Task: estimate the GGA-PBEsol result for a neutral Pt-on-Ca antisite in CaYPt2 (P4/mmm) (32-atom cell).
Answer: average DOS within approximately ±0.4 eV of the Fermi level 0.390 states/eV per atom

Task: estimate the r²SCAN0 result for RbTbS2 (R-3m) (remark: doubtful: the k-points may have missed a band edge, or a crossing of bands).
Answer: calculated largest eigenvalue gap in the neighborhood of the Fermi level 4.832 eV and calculated highest occupied to lowest unoccupied eigenvalue gap 4.832 eV

Q: What does SevenNet-0 (machine-learned potential) give for Zr3Ni (Cmcm)?
A: The volume is 20 Å³ per atom.

Q: What does r²SCAN give for Sc3RhNi2Sn3 (P-62m)?
A: The ΔHf is -0.7 eV atom⁻¹.

Q: What does HSE give for the (110) surface of MgPtPdAl (F-43m) (13.1 Å film)?
A: The vacuum work function is 4.5 eV.

Q: What does GGA-PBEsol give for the (001) In2Te surface (C2/m) (6.2 Å film)?
A: The calculated band gap is 0.0 eV.

Task: estimate the DFT-LDA result for the (10-10) surface of ScNi2Sb (P63/mmc) (7.2 Å film) (remark: doubtful: it includes the strain energy of another functional's geometry).
Answer: surface energy γ 2.0 J m-2

Q: What does GGA-PBEsol give for Nb11Mo (Cmmm)?
A: The minimum optical phonon frequency ω_min at the Γ point (imaginary modes negative) is 105.9 1/cm.